Calculated properties

compound	space group	system	functional	remark	result
Cs$_4$NaLiSb$_2$Cl$_{12}$	I4/mmm	-	DFT (PBEsol)	-	harmonic mean of the directional hole effective masses 0.327 m_0; excess enthalpy over a mechanical mixture of P4/mmm Cs$_2$LiSbCl$_6$ and P4/mmm Cs$_2$NaSbCl$_6$ -1.194 meV atom⁻¹
AlIn5P2As3Sb	Cm	-	DFT (r2SCAN)	doubtful: the gap is so narrow that the bands may be inverted	harmonic mean of the directional hole effective masses 0.082 m_0
MnZnCl$_4$	C2/m	-	vdW-DF	-	harmonic mean of the directional hole effective masses 1.613 m_0; largest single-site spin moment (m$_{max}$) 4.529 μB
SnSb$_2$Se$_2$Te$_2$	R3m	2D form, 1-layer slab	r2SCAN+rVV10	-	harmonic mean of the directional hole effective masses 0.296 m_0
palladium thiophosphate	P$\bar{3}$m1	2D form, 3 ML	DFT-LDA	-	harmonic mean of the directional hole effective masses 1.197 m_0
BiSb$_3$SSe$_5$	Cm	-	DFT-LDA	doubtful: the gap is so narrow that the bands may be inverted	harmonic mean of the directional hole effective masses 0.316 m_0
Mg$_4$SiGe$_3$N$_8$	P1	-	mBJ	doubtful	harmonic mean of the directional hole effective masses 2.268 m_0
Na$_8$Ti$_3$SnO$_{12}$	C2	-	DFT (PBEsol)	doubtful	harmonic mean of the directional hole effective masses 1.456 m_0
Ti$_2$Pt$_2$GeSi	R3m	-	DFT (r2SCAN)	-	harmonic mean of the directional hole effective masses 0.654 m_0
Sn$_2$GeSeTe$_2$	P3m1	-	DFT (r2SCAN)	-	harmonic mean of the directional hole effective masses 0.248 m_0
orthorhombic germanium selenide	-	2D form, 1-layer slab	DFT-LDA	-	harmonic mean of the directional hole effective masses 0.259 m_0
Ga$_2$SeS	P3m1	2D form, 2 ML	GLLB-SC	-	harmonic mean of the directional hole effective masses 3.487 m_0
LiCuCl2	P3m1	-	DFT (PBE)	doubtful	harmonic mean of the directional hole effective masses 1.623 m_0
Na$_2$LiGa$_3$S$_3$Se$_3$	P31m	-	DFT (PBE)	doubtful	harmonic mean of the directional hole effective masses 0.543 m_0
indium monosulfide	C2/m	2D form, 5 ML	r2SCAN+D4	-	harmonic mean of the directional hole effective masses 0.811 m_0
Al$_4$AsP$_2$Sb	Pmm2	-	DFT (PBE)	-	harmonic mean of the directional hole effective masses 0.374 m_0; shear modulus (VRH average) 39.63 GPa; Hill-averaged Young's modulus 99.66 GPa; largest normal-mode wavenumber at the simulation cell's Brillouin-zone center 387.9 cm-1; excess enthalpy over a mechanical mixture of Pmm2 Al$_4$As$_3$Sb and Pmm2 Al$_4$P$_3$Sb 8.444 meV atom⁻¹
sulvanite-type copper tantalum selenide	-	-	rev-vdW-DF2	-	harmonic mean of the directional hole effective masses 0.616 m_0
SnSiGe$_2$O$_8$	P$\bar{1}$	-	DFT-LDA	-	harmonic mean of the directional hole effective masses 1.349 m_0
Ba$_2$ZrSnO$_6$	P4/mmm	-	DFT (r2SCAN)	doubtful	harmonic mean of the directional hole effective masses 1.121 m_0
ScInSiGeO$_7$	P1	-	DFT (r2SCAN)	-	harmonic mean of the directional hole effective masses 2.133 m_0
ScGa$_3$O$_6$	R3	-	DFT (PBEsol)	-	harmonic mean of the directional hole effective masses 1.880 m_0
MgZnAl$_4$O$_8$	F$\bar{4}$3m	-	DFT-LDA	doubtful	harmonic mean of the directional hole effective masses 1.061 m_0
Na2TaNbO6	R3	-	DFT (PBE)	doubtful	harmonic mean of the directional hole effective masses 3.321 m_0
Cs4Pb4Br11Cl	Pm	-	DFT-LDA	-	harmonic mean of the directional hole effective masses 1.296 m_0; excess enthalpy over a mechanical mixture of Pnma CsPbBr$_3$ and Pnma CsPbCl$_3$ 2.332 meV atom⁻¹
Cd$_2$Zn$_3$S$_3$Se$_2$	R3m	-	DFT-LDA	-	harmonic mean of the directional hole effective masses 0.351 m_0; shear modulus (VRH average) 25.22 GPa; Hill-averaged Young's modulus 67.52 GPa; elastic tensor component C$_{11}$ 102.1 GPa; elastic tensor component C$_{12}$ 52.79 GPa
Al$_4$AsSb$_3$	P$\bar{4}$3m	-	DFT (r2SCAN)	-	harmonic mean of the directional hole effective masses 0.208 m_0; largest normal-mode wavenumber at the simulation cell's Brillouin-zone center 357.7 cm-1
Sn2SSe3	Cm	-	TPSS	doubtful	harmonic mean of the directional hole effective masses 0.486 m_0
Sr2HfTiO6	I4/m	-	mBJ	doubtful	harmonic mean of the directional hole effective masses 2.117 m_0
CaMgH$_4$	I4$_1$md	-	AM05	-	harmonic mean of the directional hole effective masses 1.216 m_0
Al$_2$GaNb$_3$N$_8$	Pm	-	DFT-LDA	-	harmonic mean of the directional hole effective masses 1.296 m_0; excess enthalpy over a mechanical mixture of P$\bar{6}$ Ga$_3$Nb$_3$N$_8$ and P$\bar{6}$ Al$_3$Nb$_3$N$_8$ 0.013 meV atom⁻¹
TlTiAsSe5	P-1	-	DFT (PBE)	doubtful	harmonic mean of the directional hole effective masses 1.145 m_0
Cs$_4$SnPb$_3$Cl$_{12}$	Im$\bar{3}$m	-	DFT (PBEsol)	-	harmonic mean of the directional hole effective masses 0.149 m_0